DFT results

Q: What does transition-state theory on r2SCAN+rVV10 give for the reaction F* + Hf(MeCp)2Me(OMe) → Me* + Hf(MeCp)2F(OMe) (Hf(MeCp)2Me(OMe) = methoxo(methyl)bis(methylcyclopentadienyl)hafnium) on amorphous HfO2 with 6.7 F per nm² (1.19 nm² cell, gas at 10 Pa) (remark: this method missed its lab check on sticking probabilities; a lower path may exist; one patch of a glass that a learned potential made; the slab has a lower form; with estimated vibrations)?
A: The log10 of the site-normalized net reaction rate in s⁻¹ at 150 °C, with competing channels neglected is -5.0, the log10 of the site-normalized net reaction rate in s⁻¹ at 250 °C, with competing channels neglected is -1.3, the log10 of the site-normalized net reaction rate in s⁻¹ at 350 °C, with competing channels neglected is -0.2 and the log10 of the site-normalized net reaction rate in s⁻¹ at 450 °C, with competing channels neglected is -0.5.

Q: What does r2SCAN+rVV10 give for TiBr4 adsorbed on a full inhibitor layer of butanethiol (bound by BuSH → C4H9S* + ½ H2; 6.1 per nm²), less one molecule per cell, on Cu(111) (clean surface) (1.48 nm² cell) (remark: not checked against measurements)?
A: The adsorption energy for molecular (undissociated) adsorption, negative if favorable is -0.86 eV.

Q: What does transition-state theory on rev-vdW-DF2//r2SCAN+rVV10 give for bis(ethylcyclopentadienyl)ruthenium adsorbed on a full inhibitor layer of pentanenitrile (bound by BuCN → C5H8N* + ½ H2; 2.8 per nm²), less one molecule per cell, on bare TiN(100) surface (1.78 nm² cell) (remark: not checked against measurements; its electronic state is in doubt; with estimated vibrations)?
A: The molecular desorption activation energy from the local Arrhenius slope at 250 °C is 1.14 eV, the log10 of the rate coefficient for molecular desorption in s⁻¹ at 150 °C is 4.6, the log10 of the rate coefficient for molecular desorption in s⁻¹ at 250 °C is 7.2 and the log10 of the rate coefficient for molecular desorption in s⁻¹ at 350 °C is 9.0.

Task: estimate the ωB97M-V//r2SCAN+rVV10 result for an inhibitor layer of (3-aminopropyl)triethoxysilane (bound by APTES + H* → SiC7H18NO2* + C2H6O) on amorphous Al2O3 with 7.2 OH per nm² (1.11 nm² cell) (remark: r2SCAN+rVV10 missed its lab check on layers' densities and losses; one more molecule would fit; one patch of a glass that a learned potential made; the slab has a lower form).
Answer: coverage-dependent reaction energy per added molecule (0 to 0.9 molecules per nm²) -2.23 eV